Calculated properties

- ScSb (No. 194), at 2 gigapascals: DFT (LDA) electronic density of states near the Fermi level (within about 0.2 eV) 0.252 states/eV per atom, ⟨v_F⟩ 5.231 10⁵ m/s
- HgScAu₂Si₂ (No. 187): DFT (LDA) electronic density of states near the Fermi level (within about 0.2 eV) 0.312 states/eV per atom